{"formula": "La3SnC", "sg": "Pm-3m", "xc": "r2SCAN+rVV10, harmonic", "lowest Γ-point optical phonon frequency (r2SCAN, negative if imaginary) [1/cm]": 77, "highest q = 0 phonon frequency from the analytic part of the r2SCAN dynamical matrix [1/cm]": 220, "r2SCAN frequency of the softest cell-doubling mode (imaginary shown as negative) [1/cm]": 25, "r²SCAN minimum phonon frequency (negative if imaginary, otherwise set to 0) [1/cm]": 0, "highest phonon frequency calculated with r2SCAN [1/cm]": 407, "avg. phonon freq. (DFT, r2SCAN) [1/cm]": 128}
{"formula": "TiCu₄Te₄", "sg": "P4̄3m", "xc": "r2SCAN, harmonic", "lowest Γ-point optical phonon frequency (r2SCAN, negative if imaginary) [1/cm]": 62, "highest q = 0 phonon frequency from the analytic part of the r2SCAN dynamical matrix [1/cm]": 285, "r2SCAN frequency of the softest cell-doubling mode (imaginary shown as negative) [1/cm]": 40, "r²SCAN minimum phonon frequency (negative if imaginary, otherwise set to 0) [1/cm]": 0, "highest phonon frequency calculated with r2SCAN [1/cm]": 294, "avg. phonon freq. (DFT, r2SCAN) [1/cm]": 137}
{"formula": "HgTiO3", "sg": "C2/m", "xc": "r2SCAN+D4, harmonic", "lowest Γ-point optical phonon frequency (r2SCAN, negative if imaginary) [1/cm]": 61, "highest q = 0 phonon frequency from the analytic part of the r2SCAN dynamical matrix [1/cm]": 757, "r2SCAN frequency of the softest cell-doubling mode (imaginary shown as negative) [1/cm]": 30, "r²SCAN minimum phonon frequency (negative if imaginary, otherwise set to 0) [1/cm]": 0, "highest phonon frequency calculated with r2SCAN [1/cm]": 812, "avg. phonon freq. (DFT, r2SCAN) [1/cm]": 336}
{"formula": "Ni₂LiSi", "sg": "Fm3̄m", "case": "element: Ni", "xc": "r2SCAN, harmonic", "lowest Γ-point optical phonon frequency (r2SCAN, negative if imaginary) [1/cm]": 200, "highest q = 0 phonon frequency from the analytic part of the r2SCAN dynamical matrix [1/cm]": 516, "r2SCAN frequency of the softest cell-doubling mode (imaginary shown as negative) [1/cm]": 148, "r²SCAN minimum phonon frequency (negative if imaginary, otherwise set to 0) [1/cm]": 0, "highest phonon frequency calculated with r2SCAN [1/cm]": 517, "avg. phonon freq. (DFT, r2SCAN) [1/cm]": 293}